Calculated properties

[HISS] AgPdZr in I4mm: calculated energy gap = 0.00 eV
[vdW-DF-cx] RbIn2TlSe4 in P-6m2, -1% biaxial strain in the (10-10) plane: calculated energy gap = 0.64 eV
[DFT-HSE06] AlIr2MnY in I-4m2 (remark: not the ground state): calculated energy gap = 0.00 eV
[HSE12] Ac2SeSBr2 in P-4m2, ε_biax = +1% in the (001) plane: calculated energy gap = 4.15 eV
[HSE12s] GaRu3Sc2 in Cmmm: calculated energy gap = 0.00 eV
[ωB97X] InHg2KSe4 in I222: calculated energy gap = 6.28 eV
[GW (G0W0 from r2SCAN)] LiNaRb2Se2 in P-4m2: calculated energy gap = 4.08 eV
[DFT (LDA)] Zn2PdLaSi in Imm2: calculated energy gap = 0.00 eV
[mTASK] MoCs2O2S2 in C2/c: calculated energy gap = 3.35 eV
[DFT (LDA)] ordered CoGa0.5Al0.5 in P4/mmm: calculated energy gap = 0.00 eV
[DFT-PBEsol] AlPdZrMg in F-43m: calculated energy gap = 0.00 eV
[DFT-PBEsol] GaAl3Ba2Te8 in P-42m: calculated energy gap = 1.06 eV
[r2SCAN-L] Ba4O3F in Pm-3m: calculated energy gap = 0.00 eV
[DFT-HSE06] Y2ZnC in P63/mmc (remark: doubtful: it relaxed to a cell whose proportions differ from the given one's by over 8%): calculated energy gap = 0.00 eV
[DD-r2SCANH] PtZrGe in F-43m, under 1.5 GPa: calculated energy gap = 1.60 eV
[r2SCAN+D4] ordered Ga0.5Al0.5N in Cm, uniaxial [100] strain of +1.5%: calculated energy gap = 3.39 eV